Simulation summary

Compound & Symmetry & lab value & Functional & Calculated band gap [eV] \\
\hline
hexagonal ordered Ga$_{0.25}$Al$_{0.75}$As & P6$_3$mc & Ga0.25Al0.75As (alloy, F-43m): band gap = 2.0 eV (300 K, indirect, Schottky barrier photoresponse) & HSE06 hybrid DFT & 1.83 \\
monoclinic TiGe$_3$O$_8$ & C2 & - & HSE06 hybrid DFT & 5.91 \\
orthorhombic BeTe & Pnma & BeTe (zinc blende, F-43m): band gap = 2.8 eV (300 K, indirect, optical reflection) & HSE06+D3 & 2.56 \\
trigonal Ac$_4$O$_5$S & P$\bar{3}$m1 & - & DD-RSH-CAM with spin-orbit coupling & 5.05 \\
CaIrZn3 & P4/nmm & - & r2SCAN meta-GGA & 0.00 \\
hexagonal ordered CaSe$_{0.5}$S$_{0.5}$ & P$\bar{6}$m2 & - & DD-RSH-CAM with spin-orbit coupling & 3.95 \\
orthorhombic Nb$_2$B$_3$Sb & Cmmm & - & r2SCAN meta-GGA & 0.00 \\
hexagonal MgTi$_{36}$Si$_{17}$N$_{18}$ & P$\bar{6}$m2 & - & r2SCAN meta-GGA & 0.00 \\